{"compound": "a-HfO₂ (6.7 OH/nm²)", "system": "reaction O-H* + GaCl3 → O-GaCl2* + HCl at a full inhibitor layer of (dimethylamino)trimethylsilane (bound by SiMe3(NMe2) + H* → SiC3H9* + C2H7N; 2.5 per nm²), 10 Pa gas pressure, 1.19 nm² cell", "method": "transition-state theory on ωB97M-V//r²SCAN+rVV10", "remark": "not checked against measurements; from a constrained structure, not a true saddle; one patch of a glass that a learned potential made; the top may be a constrained point on the way into the layer; with estimated vibrations", "Arrhenius activation energy of the reaction from the adsorbed state (250 °C) [eV]": 1.63, "log10 of the rate constant of the reaction from the adsorbed state in s⁻¹ (250 °C)": -2.6, "log10 of the reaction probability per collision (250 °C)": -1.3}
{"compound": "a-SiO₂ (4.1 OH/nm²)", "system": "reaction RuCpEt(CO)2 → Ru(C5H5)Et(CO)* + CO (RuCpEt(CO)2 = dicarbonyl(cyclopentadienyl)(ethyl)ruthenium) at a full inhibitor layer of acetic acid (bound by AcOH + OH* → C2H3O2* + H2O; 3.4 per nm²), 10 Pa gas pressure, 1.45 nm² cell", "method": "transition-state theory on r²SCAN+rVV10", "remark": "not checked against measurements; an unconfirmed saddle; one patch of a glass that a learned potential made; the slab has a lower form; with estimated vibrations", "Arrhenius activation energy of the reaction from the adsorbed state (250 °C) [eV]": 2.38, "log10 of the prefactor of the reaction from the adsorbed state in s⁻¹ (250 °C)": 13.1, "log10 of the rate constant of the reaction from the adsorbed state in s⁻¹ (250 °C)": -9.9, "log10 of the reverse rate constant in s⁻¹ (250 °C)": 10.5, "log10 of the reaction probability per collision (250 °C)": -21.8}
{"compound": "clean (0001) facet of Ru", "system": "reaction Ru(EtCp)2 → C14H17Ru* + H* (by C-H scission; Ru(EtCp)2 = bis(ethylcyclopentadienyl)ruthenium) at a full inhibitor layer of (dimethylamino)dimethyl(3,3,3-trifluoropropyl)silane (bound by SiMe2(C2H4CF3)(NMe2) → SiC7H15NF3* + ½ H2; 1.9 per nm²), less one molecule per cell,, 10 Pa gas pressure, 1.57 nm² cell", "method": "transition-state theory on r²SCAN+rVV10", "remark": "not checked against measurements; an unconfirmed saddle; with estimated vibrations", "Arrhenius activation energy of the reaction from the adsorbed state (250 °C) [eV]": 0.62, "log10 of the prefactor of the reaction from the adsorbed state in s⁻¹ (250 °C)": 13.1, "log10 of the rate constant of the reaction from the adsorbed state in s⁻¹ (250 °C)": 7.2, "log10 of the reverse rate constant in s⁻¹ (250 °C)": 8.9, "log10 of the reaction probability per collision (250 °C)": 0.0}
{"compound": "a-InGaZnO₄ (6.9 OH/nm²)", "system": "reaction MoOCl4 → MoOCl3* + Cl*, 10 Pa gas pressure, 1.16 nm² cell", "method": "transition-state theory on rev-vdW-DF2//r²SCAN+rVV10", "remark": "this method missed its lab check on sticking probabilities; a higher saddle may lie on the way; includes a rearrangement of the surface; one patch of a glass that a learned potential made; other bonds change too; the adsorbed molecule has a nearly broken bond; the slab has a lower form", "Arrhenius activation energy of the reaction from the adsorbed state (250 °C) [eV]": 0.24, "log10 of the rate constant of the reaction from the adsorbed state in s⁻¹ (250 °C)": 9.5, "log10 of the forward rate per site in s⁻¹, ignoring the reverse reaction (250 °C)": 4.2}